First-principles data

amorphous In-Ga-Zn oxide (In:Ga:Zn = 10:1:1), O atom (bonded to 3 In; 3.03 Å from the defect) at an O vacancy holding one H (charge +1; as H on metal; the missing O was bonded to 4 In; nearest metals In at 2.0 Å, In at 2.5 Å, In at 2.6 Å, In at 3.4 Å and In at 4.2 Å) by LAK on r2SCAN geometries (remark: such values missed their lab check; a learned potential made the glass) -> C_Q(¹⁷O) 3.21 MHz